When a surface Ta atom (bonded to H and 10 Ta; level with the adsorbate-free surface's top heavy atom; one of 2 alike) beside reacted HBr (split into Br (on Ta) and H (on Ta)) on pristine tantalum (110) substrate (surface coverage 0.81 nm⁻²) is calculated with PBEsol ΔSCF on r2SCAN+rVV10 geometries (remark: other products may be lower), the Ta 4f7/2 BE (vs. E_F, one-point calibration to experiment) is 21.90 eV and the Ta 4f7/2 CLS relative to the substrate component is 0.34 eV.